{"compound": "wurtzite AlN", "space_group": "P63mc", "system": "Na on Al's site, charge +1, spin 3/2, about C3v symmetry, nucleus: N with 4 Al at 1.88 to 1.90 Å, 5.12 Å from the atom with the most spin, mean of 3 alike", "method": "r2SCAN on HSE06 geometries", "remark": "in a test radical the isotropic part was over 25% off the all-electron value", "isotropic ¹⁴N hfcc [MHz]": 0.57, "¹⁴N anisotropic hyperfine constant b (A∥ = a + 2b) [MHz]": 0.51}